DFT results

Iridium replacing molybdenum (Ir(Mo)) in D019 MoCo3 (1 in 6) was studied in LDA (remark: doubtful: it includes the strain energy of another functional's geometry), where its substitutional energy equals 0.96 eV.